Relaxed structures from a DFT study of an adlayer of ZrCp on Al-terminated D023-ZrAl3(110)

They can include metastable forms and reference structures, such as a clean host or a free molecule. Learned potentials proposed many of the starting structures, and made any amorphous part.

A slab (Al66C5H5Zr19), relaxed in rev-vdW-DF2 with the first 48 atoms held:
95
Lattice="12.1265 0 0 -0.2084 12.1247 0 0 0 30" pbc="T T F"
Al 6.063 0 6
Al 0.993 1.01 6
Al 8.05 2.021 6
Al 2.979 3.031 6
Al 10.036 4.042 6
Al 4.966 5.052 6
Al -0.104 6.062 6
Al 6.952 7.073 6
Al 1.882 8.083 6
Al 8.938 9.094 6
Al 3.869 10.104 6
Al 10.925 11.114 6
Al 3.529 0.505 7.417
Zr 10.662 1.439 7.417
Zr 5.437 2.602 7.417
Al 0.444 3.537 7.417
Al 7.502 4.546 7.417
Zr 2.508 5.481 7.417
Zr 9.41 6.644 7.417
Al 4.416 7.579 7.417
Al 11.474 8.588 7.417
Zr 6.481 9.523 7.417
Zr 1.256 10.685 7.417
Al 8.389 11.62 7.417
Al 6.063 0 8.834
Al 0.993 1.01 8.834
Al 8.05 2.021 8.834
Al 2.979 3.031 8.834
Al 10.036 4.042 8.834
Al 4.966 5.052 8.834
Al -0.104 6.062 8.834
Al 6.952 7.073 8.834
Al 1.882 8.083 8.834
Al 8.938 9.094 8.834
Al 3.869 10.104 8.834
Al 10.925 11.114 8.834
Zr 3.451 0.581 10.25
Al 10.584 1.516 10.25
Al 5.515 2.525 10.25
Zr 0.522 3.46 10.25
Zr 7.423 4.623 10.25
Al 2.43 5.558 10.25
Al 9.488 6.567 10.25
Zr 4.495 7.502 10.25
Zr 11.396 8.665 10.25
Al 6.403 9.599 10.25
Al 1.334 10.608 10.25
Zr 8.467 11.543 10.25
Al 6.059 0.003 11.588
Al 8.053 2.026 11.579
Al 10.021 4.043 11.639
Al 12.021 6.078 11.639
Al 1.877 8.08 11.579
Al 3.865 10.108 11.588
Al 1.003 1.017 11.724
Al 2.973 3.021 11.725
Al 4.97 5.063 11.719
Al 6.939 7.056 11.725
Al 8.955 9.108 11.725
Al 10.914 11.11 11.719
Al 0.444 3.536 13.021
Zr 9.412 6.642 13.046
Zr 10.662 1.456 13.082
Zr 5.43 2.601 13.061
Zr 2.491 5.48 13.082
Zr 6.472 9.532 13.052
Zr 1.258 10.693 13.06
Al 3.447 0.586 13.41
Al 7.471 4.585 13.399
Al 4.485 7.506 13.432
Al 11.435 8.617 13.399
Al 8.463 11.553 13.433
Al 8.033 2.006 14.224
Al 1.897 8.1 14.223
Al 3.871 10.11 14.238
Al 5.849 12.122 14.238
Al 10.034 4.034 14.355
Al -0.095 6.064 14.357
Al 5.012 5.039 14.547
Al 6.95 7.053 14.536
Al 8.959 9.097 14.536
Al 10.939 11.069 14.548
Al 0.977 1.01 14.658
Al 2.979 3.049 14.66
Zr 0.399 3.577 15.795
C 11.347 4.21 17.916
H 10.384 4.711 17.87
C 0.496 4.845 17.922
H 0.675 5.917 17.902
H 10.78 2.046 17.985
C 11.557 2.808 17.994
C 1.493 3.828 18.006
H 1.308 1.596 18.139
C 0.828 2.568 18.053
H 2.566 3.989 18.069

A slab (Al66C5H5Zr19), relaxed in rev-vdW-DF2 with the first 48 atoms held:
95
Lattice="12.1265 0 0 -0.2084 12.1247 0 0 0 30" pbc="T T F"
Al 6.063 0 6
Al 0.993 1.01 6
Al 8.05 2.021 6
Al 2.979 3.031 6
Al 10.036 4.042 6
Al 4.966 5.052 6
Al -0.104 6.062 6
Al 6.952 7.073 6
Al 1.882 8.083 6
Al 8.938 9.094 6
Al 3.869 10.104 6
Al 10.925 11.114 6
Al 3.529 0.505 7.417
Zr 10.662 1.439 7.417
Zr 5.437 2.602 7.417
Al 0.444 3.537 7.417
Al 7.502 4.546 7.417
Zr 2.508 5.481 7.417
Zr 9.41 6.644 7.417
Al 4.416 7.579 7.417
Al 11.474 8.588 7.417
Zr 6.481 9.523 7.417
Zr 1.256 10.685 7.417
Al 8.389 11.62 7.417
Al 6.063 0 8.834
Al 0.993 1.01 8.834
Al 8.05 2.021 8.834
Al 2.979 3.031 8.834
Al 10.036 4.042 8.834
Al 4.966 5.052 8.834
Al -0.104 6.062 8.834
Al 6.952 7.073 8.834
Al 1.882 8.083 8.834
Al 8.938 9.094 8.834
Al 3.869 10.104 8.834
Al 10.925 11.114 8.834
Zr 3.451 0.581 10.25
Al 10.584 1.516 10.25
Al 5.515 2.525 10.25
Zr 0.522 3.46 10.25
Zr 7.423 4.623 10.25
Al 2.43 5.558 10.25
Al 9.488 6.567 10.25
Zr 4.495 7.502 10.25
Zr 11.396 8.665 10.25
Al 6.403 9.599 10.25
Al 1.334 10.608 10.25
Zr 8.467 11.543 10.25
Al 8.053 2.016 11.588
Al 10.041 4.045 11.579
Al -0.102 6.047 11.638
Al 1.898 8.082 11.639
Al 3.865 10.098 11.578
Al 5.859 12.122 11.588
Al 1.004 1.014 11.719
Al 2.963 3.017 11.725
Al 4.98 5.068 11.725
Al 6.948 7.062 11.719
Al 8.945 9.103 11.724
Al 10.915 11.107 11.725
Zr 2.506 5.483 13.046
Al 11.474 8.588 13.021
Zr 10.661 1.432 13.061
Zr 5.447 2.593 13.052
Zr 9.427 6.644 13.082
Zr 6.489 9.524 13.06
Zr 1.256 10.668 13.082
Al 3.455 0.572 13.432
Al 0.484 3.507 13.399
Al 7.433 4.619 13.433
Al 4.447 7.54 13.399
Al 8.472 11.539 13.41
Al 6.07 0.003 14.238
Al 8.047 2.015 14.238
Al 10.022 4.024 14.224
Al 3.886 10.119 14.223
Al 12.015 6.06 14.354
Al 1.885 8.091 14.356
Al 0.98 1.056 14.548
Al 2.96 3.028 14.536
Al 4.969 5.072 14.536
Al 6.907 7.086 14.548
Al 8.94 9.077 14.658
Al 10.942 11.114 14.662
Zr 11.515 8.543 15.795
H 0.708 6.5 17.868
C 0.117 7.411 17.918
C 0.627 8.74 17.938
H 1.678 9.019 17.923
H 10.144 6.639 17.957
C 10.827 7.486 17.978
C 10.454 8.854 18.039
C 11.647 9.636 18.013
H 9.44 9.237 18.121
H 11.704 10.719 18.088

A slab (Al66C5H5Zr19), relaxed in rev-vdW-DF2 with the first 48 atoms held:
95
Lattice="12.1265 0 0 -0.2084 12.1247 0 0 0 30" pbc="T T F"
Al 6.063 0 6
Al 0.993 1.01 6
Al 8.05 2.021 6
Al 2.979 3.031 6
Al 10.036 4.042 6
Al 4.966 5.052 6
Al -0.104 6.062 6
Al 6.952 7.073 6
Al 1.882 8.083 6
Al 8.938 9.094 6
Al 3.869 10.104 6
Al 10.925 11.114 6
Al 3.529 0.505 7.417
Zr 10.662 1.439 7.417
Zr 5.437 2.602 7.417
Al 0.444 3.537 7.417
Al 7.502 4.546 7.417
Zr 2.508 5.481 7.417
Zr 9.41 6.644 7.417
Al 4.416 7.579 7.417
Al 11.474 8.588 7.417
Zr 6.481 9.523 7.417
Zr 1.256 10.685 7.417
Al 8.389 11.62 7.417
Al 6.063 0 8.834
Al 0.993 1.01 8.834
Al 8.05 2.021 8.834
Al 2.979 3.031 8.834
Al 10.036 4.042 8.834
Al 4.966 5.052 8.834
Al -0.104 6.062 8.834
Al 6.952 7.073 8.834
Al 1.882 8.083 8.834
Al 8.938 9.094 8.834
Al 3.869 10.104 8.834
Al 10.925 11.114 8.834
Zr 3.451 0.581 10.25
Al 10.584 1.516 10.25
Al 5.515 2.525 10.25
Zr 0.522 3.46 10.25
Zr 7.423 4.623 10.25
Al 2.43 5.558 10.25
Al 9.488 6.567 10.25
Zr 4.495 7.502 10.25
Zr 11.396 8.665 10.25
Al 6.403 9.599 10.25
Al 1.334 10.608 10.25
Zr 8.467 11.543 10.25
Al 8.053 2.016 11.588
Al 10.041 4.045 11.579
Al -0.102 6.047 11.638
Al 1.897 8.082 11.639
Al 3.865 10.098 11.579
Al 5.859 12.122 11.588
Al 1.004 1.014 11.719
Al 2.963 3.017 11.725
Al 4.979 5.068 11.725
Al 6.948 7.062 11.719
Al 8.945 9.103 11.724
Al 10.915 11.107 11.725
Zr 2.506 5.483 13.046
Al 11.474 8.587 13.021
Zr 10.661 1.432 13.06
Zr 5.447 2.593 13.052
Zr 9.426 6.644 13.082
Zr 6.488 9.524 13.06
Zr 1.255 10.668 13.082
Al 3.455 0.572 13.432
Al 0.483 3.507 13.399
Al 7.433 4.619 13.433
Al 4.447 7.54 13.399
Al 8.472 11.539 13.41
Al 6.069 0.003 14.238
Al 8.047 2.015 14.238
Al 10.022 4.024 14.224
Al 3.885 10.119 14.223
Al 12.014 6.061 14.355
Al 1.884 8.092 14.357
Al 0.979 1.056 14.548
Al 2.96 3.028 14.535
Al 4.968 5.072 14.536
Al 6.907 7.086 14.548
Al 8.939 9.077 14.657
Al 10.941 11.114 14.661
Zr 11.512 8.545 15.796
H 0.728 6.53 17.882
H 10.161 6.617 17.949
C 0.119 7.429 17.927
C 0.603 8.767 17.95
H 1.649 9.067 17.942
C 10.828 7.476 17.974
C 10.427 8.838 18.03
C 11.606 9.643 18.014
H 9.406 9.202 18.105
H 11.642 10.726 18.09

A slab (Al66C10H10Zr20), relaxed in rev-vdW-DF2 with the first 48 atoms held:
106
Lattice="12.1265 0 0 -0.2084 12.1247 0 0 0 30" pbc="T T F"
Al 6.063 0 6
Al 0.993 1.01 6
Al 8.05 2.021 6
Al 2.979 3.031 6
Al 10.036 4.042 6
Al 4.966 5.052 6
Al -0.104 6.062 6
Al 6.952 7.073 6
Al 1.882 8.083 6
Al 8.938 9.094 6
Al 3.869 10.104 6
Al 10.925 11.114 6
Al 3.529 0.505 7.417
Zr 10.662 1.439 7.417
Zr 5.437 2.602 7.417
Al 0.444 3.537 7.417
Al 7.502 4.546 7.417
Zr 2.508 5.481 7.417
Zr 9.41 6.644 7.417
Al 4.416 7.579 7.417
Al 11.474 8.588 7.417
Zr 6.481 9.523 7.417
Zr 1.256 10.685 7.417
Al 8.389 11.62 7.417
Al 6.063 0 8.834
Al 0.993 1.01 8.834
Al 8.05 2.021 8.834
Al 2.979 3.031 8.834
Al 10.036 4.042 8.834
Al 4.966 5.052 8.834
Al -0.104 6.062 8.834
Al 6.952 7.073 8.834
Al 1.882 8.083 8.834
Al 8.938 9.094 8.834
Al 3.869 10.104 8.834
Al 10.925 11.114 8.834
Zr 3.451 0.581 10.25
Al 10.584 1.516 10.25
Al 5.515 2.525 10.25
Zr 0.522 3.46 10.25
Zr 7.423 4.623 10.25
Al 2.43 5.558 10.25
Al 9.488 6.567 10.25
Zr 4.495 7.502 10.25
Zr 11.396 8.665 10.25
Al 6.403 9.599 10.25
Al 1.334 10.608 10.25
Zr 8.467 11.543 10.25
Al 8.043 2.042 11.642
Al 10.025 4.042 11.579
Al -0.105 6.072 11.58
Al 1.861 8.089 11.639
Al 3.87 10.121 11.64
Al 5.838 12.123 11.641
Al 1.001 1.023 11.722
Al 2.967 3.024 11.723
Al 4.978 5.059 11.726
Al 6.947 7.069 11.723
Al 8.941 9.099 11.723
Al 10.918 11.102 11.726
Al 4.426 7.581 13.023
Al 8.383 11.614 13.023
Zr 10.641 1.441 13.085
Zr 5.432 2.617 13.058
Zr 2.506 5.502 13.085
Zr 9.394 6.658 13.073
Zr 6.471 9.532 13.107
Zr 1.241 10.69 13.056
Al 3.522 0.512 13.388
Al 0.522 3.46 13.444
Al 7.442 4.597 13.393
Al 11.423 8.645 13.391
Al 10.042 4.057 14.224
Al 12.008 6.056 14.225
Al 6.08 0.02 14.361
Al 8.058 2.025 14.359
Al 1.877 8.075 14.351
Al 3.846 10.088 14.357
Al 1.046 0.993 14.542
Al 2.998 2.979 14.542
Al 4.954 5.05 14.648
Al 10.93 11.124 14.642
Al 6.966 7.054 14.67
Al 8.958 9.077 14.663
Zr 4.364 7.608 15.795
Zr 8.371 11.656 15.797
C 2.982 7.973 17.839
H 1.942 8.277 17.753
C 9.231 0.698 17.932
H 7.113 1.421 17.922
H 9.801 1.623 17.872
H 2.851 5.739 17.899
C 3.461 6.639 17.942
C 4.107 8.848 17.919
H 4.065 9.934 17.912
C 7.816 0.593 17.954
C 8.482 10.586 18.03
H 6.264 10.932 18.042
C 7.272 11.339 18.012
H 10.625 11.259 18.02
C 9.569 11.511 17.98
C 4.87 6.681 18.09
C 5.275 8.044 18.071
H 8.569 9.506 18.117
H 5.528 5.822 18.196
H 6.295 8.404 18.174

A slab (Al66C10H10Zr20), relaxed in rev-vdW-DF2 with the first 48 atoms held:
106
Lattice="12.1265 0 0 -0.2084 12.1247 0 0 0 30" pbc="T T F"
Al 6.063 0 6
Al 0.993 1.01 6
Al 8.05 2.021 6
Al 2.979 3.031 6
Al 10.036 4.042 6
Al 4.966 5.052 6
Al -0.104 6.062 6
Al 6.952 7.073 6
Al 1.882 8.083 6
Al 8.938 9.094 6
Al 3.869 10.104 6
Al 10.925 11.114 6
Al 3.529 0.505 7.417
Zr 10.662 1.439 7.417
Zr 5.437 2.602 7.417
Al 0.444 3.537 7.417
Al 7.502 4.546 7.417
Zr 2.508 5.481 7.417
Zr 9.41 6.644 7.417
Al 4.416 7.579 7.417
Al 11.474 8.588 7.417
Zr 6.481 9.523 7.417
Zr 1.256 10.685 7.417
Al 8.389 11.62 7.417
Al 6.063 0 8.834
Al 0.993 1.01 8.834
Al 8.05 2.021 8.834
Al 2.979 3.031 8.834
Al 10.036 4.042 8.834
Al 4.966 5.052 8.834
Al -0.104 6.062 8.834
Al 6.952 7.073 8.834
Al 1.882 8.083 8.834
Al 8.938 9.094 8.834
Al 3.869 10.104 8.834
Al 10.925 11.114 8.834
Zr 3.451 0.581 10.25
Al 10.584 1.516 10.25
Al 5.515 2.525 10.25
Zr 0.522 3.46 10.25
Zr 7.423 4.623 10.25
Al 2.43 5.558 10.25
Al 9.488 6.567 10.25
Zr 4.495 7.502 10.25
Zr 11.396 8.665 10.25
Al 6.403 9.599 10.25
Al 1.334 10.608 10.25
Zr 8.467 11.543 10.25
Al 8.043 2.042 11.642
Al 10.024 4.042 11.579
Al 12.02 6.072 11.58
Al 1.861 8.088 11.638
Al 3.869 10.12 11.641
Al 5.838 12.123 11.639
Al 1 1.023 11.723
Al 2.967 3.023 11.722
Al 4.978 5.058 11.725
Al 6.947 7.069 11.724
Al 8.94 9.098 11.723
Al 10.917 11.101 11.727
Al 4.425 7.58 13.024
Al 8.383 11.612 13.023
Zr 10.64 1.44 13.087
Zr 5.431 2.617 13.058
Zr 2.506 5.501 13.084
Zr 9.394 6.658 13.073
Zr 6.468 9.531 13.107
Zr 1.24 10.69 13.056
Al 3.52 0.512 13.387
Al 0.521 3.459 13.444
Al 7.442 4.597 13.391
Al 11.422 8.645 13.393
Al 10.042 4.056 14.224
Al 12.008 6.056 14.224
Al 1.879 8.074 14.349
Al 6.079 0.019 14.356
Al 8.056 2.025 14.358
Al 3.844 10.089 14.359
Al 1.046 0.992 14.542
Al 2.997 2.978 14.541
Al 4.953 5.053 14.643
Al 10.929 11.123 14.647
Al 6.969 7.052 14.672
Al 8.957 9.076 14.663
Zr 4.365 7.609 15.797
Zr 8.363 11.655 15.795
H 1.846 7.997 17.703
H 3.003 5.56 17.833
C 2.91 7.799 17.806
C 7.817 0.628 17.933
H 7.179 1.507 17.888
H 9.875 1.506 17.938
C 3.518 6.516 17.9
C 3.938 8.781 17.937
H 3.791 9.858 17.948
C 9.236 0.626 17.97
C 8.319 10.561 18.017
H 6.13 11.072 17.953
C 7.167 11.4 17.961
C 9.472 11.403 18.023
C 4.913 6.698 18.092
C 5.175 8.094 18.11
H 8.326 9.476 18.09
H 10.504 11.071 18.092
H 5.652 5.909 18.201
H 6.151 8.554 18.243

A slab (Al66C10H10Zr20), relaxed in rev-vdW-DF2 with the first 48 atoms held:
106
Lattice="12.1265 0 0 -0.2084 12.1247 0 0 0 30" pbc="T T F"
Al 6.063 0 6
Al 0.993 1.01 6
Al 8.05 2.021 6
Al 2.979 3.031 6
Al 10.036 4.042 6
Al 4.966 5.052 6
Al -0.104 6.062 6
Al 6.952 7.073 6
Al 1.882 8.083 6
Al 8.938 9.094 6
Al 3.869 10.104 6
Al 10.925 11.114 6
Al 3.529 0.505 7.417
Zr 10.662 1.439 7.417
Zr 5.437 2.602 7.417
Al 0.444 3.537 7.417
Al 7.502 4.546 7.417
Zr 2.508 5.481 7.417
Zr 9.41 6.644 7.417
Al 4.416 7.579 7.417
Al 11.474 8.588 7.417
Zr 6.481 9.523 7.417
Zr 1.256 10.685 7.417
Al 8.389 11.62 7.417
Al 6.063 0 8.834
Al 0.993 1.01 8.834
Al 8.05 2.021 8.834
Al 2.979 3.031 8.834
Al 10.036 4.042 8.834
Al 4.966 5.052 8.834
Al -0.104 6.062 8.834
Al 6.952 7.073 8.834
Al 1.882 8.083 8.834
Al 8.938 9.094 8.834
Al 3.869 10.104 8.834
Al 10.925 11.114 8.834
Zr 3.451 0.581 10.25
Al 10.584 1.516 10.25
Al 5.515 2.525 10.25
Zr 0.522 3.46 10.25
Zr 7.423 4.623 10.25
Al 2.43 5.558 10.25
Al 9.488 6.567 10.25
Zr 4.495 7.502 10.25
Zr 11.396 8.665 10.25
Al 6.403 9.599 10.25
Al 1.334 10.608 10.25
Zr 8.467 11.543 10.25
Al 6.042 0.006 11.639
Al 8.051 2.038 11.64
Al 10.019 4.04 11.64
Al 12.016 6.083 11.64
Al 1.872 8.084 11.579
Al 3.867 10.114 11.58
Al 0.996 1.015 11.724
Al 2.972 3.019 11.726
Al 4.973 5.065 11.722
Al 6.94 7.065 11.722
Al 8.951 9.101 11.726
Al 10.92 11.111 11.723
Al 0.439 3.53 13.023
Al 8.398 11.623 13.023
Zr 10.652 1.45 13.107
Zr 5.421 2.608 13.057
Zr 2.488 5.483 13.085
Zr 9.404 6.659 13.057
Zr 6.479 9.543 13.085
Zr 1.241 10.7 13.073
Al 3.476 0.563 13.392
Al 7.493 4.554 13.387
Al 4.495 7.502 13.444
Al 11.415 8.638 13.392
Al 1.888 8.098 14.224
Al 3.854 10.098 14.225
Al 8.027 2.006 14.358
Al 10.051 4.063 14.358
Al -0.096 6.065 14.356
Al 5.851 12.117 14.353
Al 5.018 5.036 14.542
Al 6.97 7.021 14.542
Al 2.981 3.042 14.644
Al 8.927 9.092 14.645
Al 1.013 0.992 14.668
Al 10.941 11.095 14.668
Zr 0.419 3.573 15.797
Zr 8.342 11.649 15.795
H 6.146 0.2 17.772
H 1.545 5.753 17.831
C 8.317 0.749 17.93
H 8.286 1.836 17.931
C 11.733 4.64 17.936
C 1.016 4.805 17.908
H 10.994 5.436 17.889
H 6.822 9.777 17.892
C 7.441 10.67 17.939
C 6.975 12.01 17.851
C 11.457 3.249 18.022
H 2.684 3.313 18.024
C 1.618 3.519 17.981
C 0.571 2.549 18.052
H 10.467 2.801 18.059
C 8.852 10.697 18.078
C 9.27 12.056 18.068
H 10.504 0.28 18.169
H 0.704 1.476 18.159
H 9.502 9.83 18.173

A slab (Al66C10H10Zr20), relaxed in rev-vdW-DF2 with the first 48 atoms held:
106
Lattice="12.1265 0 0 -0.2084 12.1247 0 0 0 30" pbc="T T F"
Al 6.063 0 6
Al 0.993 1.01 6
Al 8.05 2.021 6
Al 2.979 3.031 6
Al 10.036 4.042 6
Al 4.966 5.052 6
Al -0.104 6.062 6
Al 6.952 7.073 6
Al 1.882 8.083 6
Al 8.938 9.094 6
Al 3.869 10.104 6
Al 10.925 11.114 6
Al 3.529 0.505 7.417
Zr 10.662 1.439 7.417
Zr 5.437 2.602 7.417
Al 0.444 3.537 7.417
Al 7.502 4.546 7.417
Zr 2.508 5.481 7.417
Zr 9.41 6.644 7.417
Al 4.416 7.579 7.417
Al 11.474 8.588 7.417
Zr 6.481 9.523 7.417
Zr 1.256 10.685 7.417
Al 8.389 11.62 7.417
Al 6.063 0 8.834
Al 0.993 1.01 8.834
Al 8.05 2.021 8.834
Al 2.979 3.031 8.834
Al 10.036 4.042 8.834
Al 4.966 5.052 8.834
Al -0.104 6.062 8.834
Al 6.952 7.073 8.834
Al 1.882 8.083 8.834
Al 8.938 9.094 8.834
Al 3.869 10.104 8.834
Al 10.925 11.114 8.834
Zr 3.451 0.581 10.25
Al 10.584 1.516 10.25
Al 5.515 2.525 10.25
Zr 0.522 3.46 10.25
Zr 7.423 4.623 10.25
Al 2.43 5.558 10.25
Al 9.488 6.567 10.25
Zr 4.495 7.502 10.25
Zr 11.396 8.665 10.25
Al 6.403 9.599 10.25
Al 1.334 10.608 10.25
Zr 8.467 11.543 10.25
Al 6.052 0.001 11.58
Al 8.048 2.031 11.58
Al 10.015 4.047 11.64
Al -0.103 6.079 11.641
Al 1.865 8.081 11.639
Al 3.863 10.124 11.639
Al 1.005 1.018 11.726
Al 2.975 3.028 11.724
Al 4.969 5.057 11.723
Al 6.946 7.06 11.726
Al 8.946 9.106 11.722
Al 10.913 11.106 11.722
Al 0.452 3.541 13.024
Al 4.414 7.57 13.023
Zr 10.66 1.459 13.084
Zr 5.423 2.618 13.073
Zr 2.498 5.49 13.107
Zr 9.396 6.649 13.056
Zr 6.46 9.524 13.085
Zr 1.252 10.701 13.056
Al 3.472 0.556 13.391
Al 7.451 4.605 13.392
Al 11.467 8.595 13.388
Al 8.469 11.543 13.444
Al 6.072 0.016 14.224
Al 8.036 2.016 14.225
Al 10.036 4.034 14.354
Al 12.002 6.047 14.361
Al 1.899 8.106 14.356
Al 3.877 10.11 14.354
Al 8.993 9.076 14.542
Al 10.944 11.062 14.541
Al 0.985 1.009 14.641
Al 6.956 7.084 14.646
Al 2.999 3.012 14.671
Al 4.986 5.037 14.667
Zr 0.403 3.558 15.799
Zr 4.387 7.626 15.794
H 10.501 2.117 17.805
C 4.098 8.991 17.849
H 3.884 10.054 17.78
C 11.361 2.777 17.897
C 11.322 4.195 17.916
H 10.429 4.812 17.86
C 3.132 7.94 17.904
H 2.052 8.067 17.881
H 0.947 1.34 18.038
C 0.591 2.366 17.991
C 0.533 4.67 18.018
C 5.389 8.401 17.965
H 6.337 8.934 17.951
C 1.401 3.539 18.066
H 0.832 5.715 18.071
H 3.392 5.721 18.124
C 3.836 6.71 18.053
C 5.226 6.998 18.096
H 2.481 3.555 18.189
H 6.026 6.268 18.201

A slab (Al66C15H15Zr21), relaxed in rev-vdW-DF2 with the first 48 atoms held:
117
Lattice="12.1265 0 0 -0.2084 12.1247 0 0 0 30" pbc="T T F"
Al 6.063 0 6
Al 0.993 1.01 6
Al 8.05 2.021 6
Al 2.979 3.031 6
Al 10.036 4.042 6
Al 4.966 5.052 6
Al -0.104 6.062 6
Al 6.952 7.073 6
Al 1.882 8.083 6
Al 8.938 9.094 6
Al 3.869 10.104 6
Al 10.925 11.114 6
Al 3.529 0.505 7.417
Zr 10.662 1.439 7.417
Zr 5.437 2.602 7.417
Al 0.444 3.537 7.417
Al 7.502 4.546 7.417
Zr 2.508 5.481 7.417
Zr 9.41 6.644 7.417
Al 4.416 7.579 7.417
Al 11.474 8.588 7.417
Zr 6.481 9.523 7.417
Zr 1.256 10.685 7.417
Al 8.389 11.62 7.417
Al 6.063 0 8.834
Al 0.993 1.01 8.834
Al 8.05 2.021 8.834
Al 2.979 3.031 8.834
Al 10.036 4.042 8.834
Al 4.966 5.052 8.834
Al -0.104 6.062 8.834
Al 6.952 7.073 8.834
Al 1.882 8.083 8.834
Al 8.938 9.094 8.834
Al 3.869 10.104 8.834
Al 10.925 11.114 8.834
Zr 3.451 0.581 10.25
Al 10.584 1.516 10.25
Al 5.515 2.525 10.25
Zr 0.522 3.46 10.25
Zr 7.423 4.623 10.25
Al 2.43 5.558 10.25
Al 9.488 6.567 10.25
Zr 4.495 7.502 10.25
Zr 11.396 8.665 10.25
Al 6.403 9.599 10.25
Al 1.334 10.608 10.25
Zr 8.467 11.543 10.25
Al 6.042 0.005 11.646
Al 8.047 2.045 11.636
Al 10.014 4.047 11.645
Al 12.02 6.086 11.633
Al 1.861 8.088 11.643
Al 3.866 10.128 11.631
Al 1.003 1.017 11.729
Al 2.974 3.029 11.721
Al 4.975 5.058 11.73
Al 6.946 7.07 11.722
Al 8.947 9.1 11.729
Al 10.918 11.113 11.72
Al 0.452 3.535 13.027
Al 4.426 7.575 13.027
Al 8.395 11.62 13.027
Zr 10.653 1.462 13.109
Zr 5.408 2.621 13.073
Zr 2.499 5.504 13.108
Zr 9.38 6.662 13.072
Zr 6.472 9.544 13.109
Zr 1.226 10.704 13.07
Al 3.489 0.531 13.378
Al 7.46 4.573 13.381
Al 11.434 8.611 13.375
Al 8.029 1.991 14.344
Al 12.001 6.032 14.338
Al 3.846 10.077 14.331
Al 6.055 0.022 14.369
Al 10.025 4.064 14.365
Al 1.87 8.106 14.361
Al 2.975 3.009 14.634
Al 6.944 7.051 14.64
Al 10.922 11.089 14.627
Al 1.012 0.976 14.675
Al 4.982 5.021 14.68
Al 8.958 9.057 14.672
Zr 0.394 3.556 15.802
Zr 4.358 7.606 15.801
Zr 8.35 11.631 15.803
H 5.038 10.228 17.411
H 9.078 2.115 17.493
H 0.733 6.219 17.456
H 11.034 0.235 17.617
H 2.801 4.467 17.63
C 8.941 1.055 17.697
C 0.66 5.155 17.671
H 6.792 8.179 17.725
C 4.788 9.199 17.658
C 9.97 0.067 17.762
C 1.748 4.236 17.77
C 5.709 8.119 17.809
C 3.479 8.699 17.901
H 2.558 9.277 17.866
C 7.701 0.414 17.984
H 6.727 0.897 18.026
C 11.584 4.442 17.953
H 10.582 4.864 17.977
C 1.215 2.962 18.116
C 4.96 6.952 18.147
C 9.153 10.947 18.093
C 11.934 3.093 18.224
C 3.589 7.317 18.199
H 9.67 10.001 18.233
C 7.759 11.165 18.226
H 1.787 2.052 18.276
H 5.37 5.967 18.353
H 2.763 6.653 18.438
H 11.241 2.296 18.482
H 7.019 10.411 18.479

A slab (Al66C15H15Zr21), relaxed in rev-vdW-DF2 with the first 48 atoms held:
117
Lattice="12.1265 0 0 -0.2084 12.1247 0 0 0 30" pbc="T T F"
Al 6.063 0 6
Al 0.993 1.01 6
Al 8.05 2.021 6
Al 2.979 3.031 6
Al 10.036 4.042 6
Al 4.966 5.052 6
Al -0.104 6.062 6
Al 6.952 7.073 6
Al 1.882 8.083 6
Al 8.938 9.094 6
Al 3.869 10.104 6
Al 10.925 11.114 6
Al 3.529 0.505 7.417
Zr 10.662 1.439 7.417
Zr 5.437 2.602 7.417
Al 0.444 3.537 7.417
Al 7.502 4.546 7.417
Zr 2.508 5.481 7.417
Zr 9.41 6.644 7.417
Al 4.416 7.579 7.417
Al 11.474 8.588 7.417
Zr 6.481 9.523 7.417
Zr 1.256 10.685 7.417
Al 8.389 11.62 7.417
Al 6.063 0 8.834
Al 0.993 1.01 8.834
Al 8.05 2.021 8.834
Al 2.979 3.031 8.834
Al 10.036 4.042 8.834
Al 4.966 5.052 8.834
Al -0.104 6.062 8.834
Al 6.952 7.073 8.834
Al 1.882 8.083 8.834
Al 8.938 9.094 8.834
Al 3.869 10.104 8.834
Al 10.925 11.114 8.834
Zr 3.451 0.581 10.25
Al 10.584 1.516 10.25
Al 5.515 2.525 10.25
Zr 0.522 3.46 10.25
Zr 7.423 4.623 10.25
Al 2.43 5.558 10.25
Al 9.488 6.567 10.25
Zr 4.495 7.502 10.25
Zr 11.396 8.665 10.25
Al 6.403 9.599 10.25
Al 1.334 10.608 10.25
Zr 8.467 11.543 10.25
Al 6.039 0.002 11.63
Al 8.045 2.042 11.645
Al 10.012 4.044 11.631
Al 12.017 6.084 11.645
Al 1.857 8.086 11.638
Al 3.863 10.125 11.65
Al 0.995 1.015 11.722
Al 2.972 3.021 11.729
Al 4.966 5.057 11.718
Al 6.945 7.064 11.729
Al 8.941 9.1 11.722
Al 10.919 11.105 11.73
Al 0.446 3.528 13.026
Al 4.415 7.573 13.026
Al 8.392 11.611 13.026
Zr 10.639 1.449 13.11
Zr 5.416 2.629 13.069
Zr 2.486 5.489 13.11
Zr 9.391 6.673 13.069
Zr 6.46 9.531 13.111
Zr 1.235 10.713 13.075
Al 3.498 0.543 13.38
Al 7.477 4.582 13.368
Al 11.447 8.628 13.381
Al 6.083 0.024 14.329
Al 10.06 4.066 14.332
Al 8.027 2.03 14.366
Al 11.999 6.072 14.364
Al 1.911 8.104 14.35
Al 3.848 10.107 14.376
Al 1.014 1.012 14.64
Al 4.995 5.046 14.621
Al 8.961 9.096 14.644
Al 3.01 3.014 14.681
Al 6.99 7.051 14.669
Al 10.951 11.098 14.682
Zr 0.409 3.581 15.799
Zr 4.404 7.593 15.803
Zr 8.343 11.669 15.798
H 10.358 2.006 17.452
H 2.698 5.532 17.485
H 6.406 9.848 17.5
H 6.013 0.345 17.578
C 11.174 2.673 17.71
H 10.187 4.683 17.677
C 3.336 6.375 17.73
H 1.918 8.112 17.708
C 7.099 10.648 17.738
C 6.788 12.033 17.737
C 11.088 4.086 17.801
C 2.933 7.735 17.811
C 0.395 2.288 17.941
C 8.196 0.625 18.012
H 0.776 1.269 17.965
H 5.338 5.403 17.97
C 4.734 6.307 17.957
C 8.482 10.497 18.019
H 8.273 1.703 18.127
C 0.263 4.586 18.081
C 4.093 8.519 18.084
H 9.021 9.556 18.099
C 1.154 3.473 18.17
H 0.519 5.631 18.238
C 5.208 7.629 18.173
H 4.111 9.594 18.247
C 9.038 11.796 18.186
H 2.211 3.51 18.426
H 6.234 7.899 18.41
H 10.07 12.016 18.447
